Simulation summary

low-density a-InGaZnO4 model with ρ = 4.75 g·cm⁻³, O atom (neighbours Ga at 1.88 Å (which has 4 O), In at 2.03 Å (5 O), In at 2.11 Å (3 O); 3.15 Å from the defect) at an O vacancy (charge 0; the missing O was bonded to 1 In and 2 Ga; nearest metals In at 1.6 Å, Ga at 1.6 Å, Ga at 2.5 Å, Ga at 3.3 Å and Ga at 3.6 Å), broadening = 1 eV, energy calibrated to expt. ZnO peak / r2SCAN with a full core hole (remark: such values missed their lab check; a learned potential made the glass; includes a lasting rearrangement of the glass) / oxygen K-edge XAS onset (0.25 Mb cross-section threshold) 531.37 eV / spectral centroid Ec of the oxygen K-edge absorption in the range 528 to 548 eV 538.58 eV / energy of the 1st of 4 peaks in the oxygen K-edge X-ray absorption spectrum 533.7 eV / O K-edge XAS peak position (peak 2 of 4) 536.6 eV / E_peak (O K-edge absorption, peak 3 of 4) 541.5 eV / O K-edge XAS peak position (4th of 4 peaks) 544.9 eV